Formula, Symmetry, Case, Theory, Remark, Result
LaCu2, I41/amd, -, PBEsol, -, density of states within about 0.2 eV of the Fermi energy 0.650 states/eV per atom
AgAuS6Ta2, #12, -, r²SCAN, -, mean atomic volume 18.7 A^3/atom
(100)-oriented Mg2SrZn2 surface, #139, film thickness 8.8 Å, r²SCAN, -, electron work function 3.32 eV
cubic tin(II) telluride, -, "Cr_Sn, substitution level 1/16", SCAN, doubtful: it includes the strain energy of another functional's geometry, energy of substitution 0.18 eV
As3S2TeY6, #12, "neutral V_Y (next to 3 As, 1 S and 2 Te), supercell of 36 atoms", r²SCAN, -, mean outward displacement of first-shell atoms from the defect site -0.027 Å; maximum atomic displacement in the host lattice 0.142 Å
(100)-oriented BaNb2O8Sn surface, #12, film thickness 4.5 Å, HSE06, -, computed Eg 3.23 eV
VNi3, P63/mmc, "(0001) surface, 8.2 Å film", vdW-DF-cx, -, density of states within about 0.2 eV of the Fermi energy 0.912 states/eV per atom
TaSe2H, R3m, "neutral Ta vacancy, 28-atom cell", LDA, doubtful, net μ_spin per cell 0.326 Bohr magnetons; largest local magnetic moment (spin contribution) 0.052 Bohr magnetons
BaGa4O7, #15, "S_O (site 3 of 4), substitution level 1/14", PBEsol, -, energy of substitution 2.18 eV
Nb5Mo3, P4/mmm, "neutral Mo vacancy (site 2 of 2), 32-atom cell, Nb-rich", r²SCAN, -, E_form 2.65 eV
Cu2Pd2Sn, #12, -, PBEsol, -, mean atomic volume 14.5 A^3/atom
BeTe2Zn, #8, -, SCAN+rVV10, -, electron effective mass 0.39 m_0
Lu4C3, I-43d, -, HSE06, -, Poisson's ratio (Hill) 0.290; vL (polycrystal) 3.834 km/s; transverse acoustic velocity vT in polycrystalline form 2.084 km/s; θD from elastic constants 275.1 K
Ruddlesden-Popper barium orthostannate, #139, "Pd_Sn, substitution level 1/5", PBEsol+DMFT, -, largest screened d-shell local moment in the paramagnetic phase 0.000 Bohr magnetons; maximum equal-time d-shell moment 1.104 Bohr magnetons
CoRuTaZn, #216, "neutral V_Ru, supercell of 32 atoms", HSE06, -, density of states within about 0.4 eV of the Fermi energy 0.226 states/eV per atom
CuGaRhTa, #216, "neutral Ga_Cu, supercell of 32 atoms", r²SCAN, -, mean outward displacement of first-shell atoms from the defect site 0.045 Å; maximum atomic displacement in the host lattice 0.061 Å